crystal, symmetry, theory, G-modulus [GPa], Young's modulus (Y) [GPa]
Sr₉Bi₃N₂, "P4/mmm, #123", r²SCAN+rVV10, 27, 66
AlV4S8, F-43m, DFT-r2SCAN, 49, 123